Calculated properties

r2SCAN+U gives Ag3Ti2F14 [P1] a calculated density of 3.12 g/cm³ and a ΔE vs. competing phases of 44 meV atom⁻¹. r2SCAN meta-GGA predicts that orthorhombic Al3Co2La [Cmcm] has a calculated density of 5.51 g/cm³, a ΔE vs. competing phases of 55 meV atom⁻¹, a cohesive energy of 4.48 eV atom⁻¹ and a density of states at the Fermi level of 0.35 per eV per atom. DFT (PBE) gives Mn2FeF6 [C2/m] a magnetic moment per atom of 0.67 Bohr magnetons per atom. HSE06 hybrid DFT gives KNaO [Fddd] an atomic volume of 18.0 Å³/atom. r2SCAN+rVV10 predicts that monoclinic Fe6Mn2O11 [P2] has an atomic volume of 10.3 Å³/atom. r2SCAN meta-GGA predicts that trigonal La2Ca6O9 [P-31m] has a calculated band-gap energy of 4.14 eV. r2SCAN meta-GGA gives Mn4NiSn4 [P63/mmc] a ΔHf of -0.08 eV atom⁻¹. r2SCAN meta-GGA gives PdSeO4 [C2/c] a calculated band-gap energy of 1.69 eV. r2SCAN+rVV10 predicts that CsNO3 [R-3m] (no spin) has a calculated density of 3.51 g/cm³ and a cohesive energy of 3.92 eV atom⁻¹. As measured, CsNO3 (α) has a density of 3.685 g/cm³ (293 K). HSE06 hybrid DFT gives monoclinic TiZnBi2O6 [Pm] a calculated direct band gap of 3.93 eV. PBE with independent particles and HSE06's gap gives trigonal AgTmTe2 [P3m1] (gap: HSE06, wavelength: 589, thickness: 500) an ε∞ (IPA) of 8.84. r2SCAN+rVV10 gives Sr2Bi5O8Cl3 [P4mm] a calculated density of 7.26 g/cm³, a ΔE vs. competing phases of 29 meV atom⁻¹ and a cohesive energy of 4.29 eV atom⁻¹. r2SCAN+rVV10 predicts that NdPmN2 [R-3m] has a calculated density of 7.86 g/cm³ and a ΔE vs. competing phases of 1 meV atom⁻¹. r2SCAN meta-GGA gives LaY2GaO6 [Cc] a calculated band-gap energy of 4.36 eV. r2SCAN+U gives tavorite LiFe(SO4)F [P-1] a ΔHf of -2.01 eV atom⁻¹. r2SCAN+rVV10 gives monoclinic PdTeBr [C2/m] a ΔHf of -0.35 eV atom⁻¹.